DFT results

Compound	Space group	System	Method	Remark	Result
GaB₂N₃	Cmcm	with the lattice vectors of AlB₂N₃	r2SCAN+rVV10	-	direction-averaged hole mass mh (harmonic mean) 0.812 m_e
Mg3Zn5O8	Pm	+1.5% shear strain between [001] and [010]	GGA-PBE	doubtful: the differences between the cells may be largely numerical noise or rounding	direction-averaged hole mass mh (harmonic mean) 0.770 m_e
tin titanium selenide (SnTi₃Se₈)	P4̄	-	GFN1-xTB (tight binding)	doubtful: it relaxed to a cell whose proportions differ from the given one's by over 8%	direction-averaged hole mass mh (harmonic mean) 1.829 m_e
cadmium zinc telluride (Cd₂ZnTe₃)	I4̄m2	-3% axial strain in the [001] direction	DFT-LDA	-	direction-averaged hole mass mh (harmonic mean) 0.176 m_e; strain-induced change in total energy 2.386 meV atom⁻¹; axial stress under uniaxial loading (tensile positive) -0.780 GPa
wurtz-stannite SnCdLi₂S₄	-	ε_biax = +3% in the (010) plane	GGA-PBE	-	direction-averaged hole mass mh (harmonic mean) 0.662 m_e; strain-induced change in total energy 8.442 meV atom⁻¹; direction-averaged in-plane stress σip (positive for tension) 1.979 GPa
scandium gallium aluminum oxide (Sc₂GaAlO₆)	R3	-	DFT-LDA	-	direction-averaged hole mass mh (harmonic mean) 1.792 m_e
K₂GeF₆ (potassium hexafluorogermanate)	P3̄m1	+0.75% axial strain in the [0001] direction	DFT-LDA	doubtful	direction-averaged hole mass mh (harmonic mean) 4.779 m_e
indium gallium phosphide (In₄GaP₅)	Cm	ε_biax = -1.5% in the (010) plane	DFT-LDA	-	direction-averaged hole mass mh (harmonic mean) 0.162 m_e; strain-induced change in total energy 4.985 meV atom⁻¹; direction-averaged in-plane stress σip (positive for tension) -2.219 GPa
yttrium scandium indium nitride (YScIn₂N₄)	Cm	[001]–[010] shear strain: +4.5%	GGA-PBE	doubtful	direction-averaged hole mass mh (harmonic mean) 0.573 m_e
YScTa2O8	P2	+1% biaxial strain in the (001) plane	GGA-PBEsol	doubtful	direction-averaged hole mass mh (harmonic mean) 2.788 m_e
cubic AgRb₂SbCl₆	-	ε_biax = -2.4% in the (111) plane	r2SCAN meta-GGA	-	direction-averaged hole mass mh (harmonic mean) 0.375 m_e; strain-induced change in total energy 4.140 meV atom⁻¹; direction-averaged in-plane stress σip (positive for tension) -0.881 GPa
potassium scandium hafnium oxide (KScHf₂O₆)	I4̄2m	-	GGA-PBEsol	-	direction-averaged hole mass mh (harmonic mean) 1.186 m_e
GeBi₂Sb₂Te₇	P3m1	ε_biax = -2.4% in the (0001) plane	LAK	doubtful: the gap is so narrow that the bands may be inverted	direction-averaged hole mass mh (harmonic mean) 0.047 m_e
ScPb2SbO6	P4/mmm	-	GGA-PBEsol	-	direction-averaged hole mass mh (harmonic mean) 0.588 m_e; G_VRH 85.26 GPa; aggregate Young's modulus Y (VRH) 216.8 GPa; elastic tensor component C11 264.7 GPa; elastic tensor component C12 113.8 GPa
indium aluminum phosphide (InAlP₂)	Pmn2₁	-	GGA-PBE	-	direction-averaged hole mass mh (harmonic mean) 0.290 m_e
LaScO3	P3m1	-	PW91	-	direction-averaged hole mass mh (harmonic mean) 2.122 m_e
TiSi₂O₆	C2	-	r2SCAN meta-GGA	-	direction-averaged hole mass mh (harmonic mean) 2.778 m_e
hexagonal GaInO₃	-	pressure: 3 GPa	GGA-PBE	-	direction-averaged hole mass mh (harmonic mean) 1.528 m_e
LiTaO₃ (lithium tantalate)	P4/mbm	-	GGA-PBE	doubtful	direction-averaged hole mass mh (harmonic mean) 1.814 m_e
AlGa₄P₂As₃	R3m	+1% biaxial strain parallel to (0001), zero out-of-plane strain	DFT-LDA	-	direction-averaged hole mass mh (harmonic mean) 0.141 m_e; strain-induced change in total energy 2.529 meV atom⁻¹; direction-averaged in-plane stress σip (positive for tension) 1.946 GPa
hafnium zirconium sulfide (Hf₃ZrS₈)	C2/m	ε_biax = -1.5% in the (100) plane	PBE+D3(BJ)	-	direction-averaged hole mass mh (harmonic mean) 0.615 m_e; strain-induced change in total energy 5.488 meV atom⁻¹; direction-averaged in-plane stress σip (positive for tension) -2.678 GPa
lead magnesium iron hydride (PbMgFeH₆)	F4̄3m	pressure: 12 GPa	revPBE	doubtful	direction-averaged hole mass mh (harmonic mean) 2.309 m_e
BAl₅N₅P	P3m1	+0.8% axial strain in the [0001] direction	GGA-PBEsol	-	direction-averaged hole mass mh (harmonic mean) 0.391 m_e
tin cadmium zinc oxide (SnCd₃Zn₄O₈)	Cm	-	GGA-PBEsol	-	direction-averaged hole mass mh (harmonic mean) 0.993 m_e
monoclinic hafnia	-	ε_biax = -1.2% in the (001) plane	r2SCAN+rVV10	doubtful	direction-averaged hole mass mh (harmonic mean) 2.748 m_e
Sr2HfTiO6	Amm2	+3% biaxial strain in the (001) plane	DFT-LDA	doubtful	direction-averaged hole mass mh (harmonic mean) 1.504 m_e
HfSi₃C₄	P3m1	-	GGA-PBEsol	-	direction-averaged hole mass mh (harmonic mean) 0.378 m_e
silver tantalum niobium oxide (Ag₂TaNbO₆)	P4/m	-	revPBE	-	direction-averaged hole mass mh (harmonic mean) 0.829 m_e
SnSi3O8	C2	-1.2% biaxial strain in the (001) plane	GGA-PBEsol	-	direction-averaged hole mass mh (harmonic mean) 3.810 m_e; strain-induced change in total energy 0.843 meV atom⁻¹; direction-averaged in-plane stress σip (positive for tension) -0.363 GPa
Sr2BiNbO6	I4/m	at 5 GPa	DFT-LDA	-	direction-averaged hole mass mh (harmonic mean) 0.422 m_e
GeScSb3Te7	P3m1	-	GGA-PBEsol	-	direction-averaged hole mass mh (harmonic mean) 0.104 m_e
Sn₅Ge₃O₈	Imm2	ε_biax = +2.25% in the (001) plane	rVV10	doubtful	direction-averaged hole mass mh (harmonic mean) 1.497 m_e